We ran HSE06 on Po3 Y2 (Fddd, #70) and found that its calculated energy gap is 0.9 eV.